Simulation summary

* ScClI2 [Cm]: DD-r²SCANH calculated energy gap 4.7 eV
* HgPbSSe [P6_3mc]: HSE06 calculated energy gap 1.1 eV
* Ca4GaSb [P4/mmm]: r²SCAN calculated energy gap 0.0 eV
* F6RbTa [Fm-3m]: evGW0@r²SCAN calculated energy gap 12.0 eV
* K2PbS3SeTh [Pm]: r²SCANh+SOC calculated energy gap 2.6 eV
* La5Mo2O12Y [P1]: HISS (remark: not the ground state) calculated energy gap 3.4 eV
* CNbSe2Ta [P3m1]: HSE06+D3(BJ) calculated energy gap 0.0 eV
* CaZn2P2 [P-3m1]: GLLB-SC calculated energy gap 1.6 eV
* HfMgO6Sc2 [R-3]: GW (G0W0 from PBEsol) calculated energy gap 6.9 eV
* Li3S2SbSe2 [Fmm2]: TPSSh calculated energy gap 2.5 eV
* Bi3CsMg4 [P4/mmm]: HSE03 calculated energy gap 1.1 eV
* Cs6OS2 [P-3m1]: DD-RSH-CAM calculated energy gap 4.0 eV
* CaLa2OPt [P4/mmm]: HSEsol+SOC calculated energy gap 0.0 eV
* Bi2CuLiSr2 [P-6m2]: PBEsol calculated energy gap 0.0 eV
* MoN6V5 [P-62m]: HSE06 calculated energy gap 0.0 eV
* GeHfO4 [Cmmm], (001) in-plane biaxial strain of +1%: HSE06 calculated energy gap 3.3 eV